[r2SCAN+rVV10] Ac2AgIn in Fm-3m, (321) surface: electron work function = 3.16 eV